| Formula | Symmetry | System | Method | Remark | Incompressibility [GPa] | measured |
|---|---|---|---|---|---|---|
| ZnNi | #123 | on the lattice of PdZn | DFT (PBEsol) | - | 63 | - |
| MgSiO3 | #12 | - | MACE-MPA-0 (machine-learned potential) | - | 124 | MgSiO3 (ilmenite): bulk modulus 212 GPa (isothermal) |
| SnMnO3 | #161 | - | MACE-MPA-0 (machine-learned potential) | not the ground state | 170 | SnMnO3 (perovskite, Pnma): bulk modulus 196 GPa (high-pressure phase, extrapolated to zero pressure, diamond-anvil powder XRD) |
| HfTiC2 | P-6m2 | - | MACE-MPA-0 (machine-learned potential) | doubtful: it relaxed to a cell whose proportions differ from the given one's by over 8% | 230 | - |
| SnSi11 | Cm | - | GFN1-xTB (tight binding) | - | 69 | - |
| GaAlAs2 | #31 | - | DFT (PBEsol) | - | 72 | - |
| Ti2V2Si3Ge | Pm | - | MACE-MPA-0 (machine-learned potential) | - | 143 | - |
| CaSnO2 | P4mm | - | r2SCAN+rVV10 | doubtful: the cell is unstable against strain in DFT | 42 | - |
| Cu7Ag2NiPt2 | #25 | - | EAM (force field) | - | 121 | - |
| Au | Fm-3m | - | PBE+D3 | - | 159 | bulk modulus 166 GPa (approximate) |
| BiTiO3 | Pm-3m | - | MACE-MPA-0 (machine-learned potential) | - | 182 | - |
| CsCl-type LaZn | Pm-3m | - | SevenNet-0 (machine-learned potential) | - | 50 | - |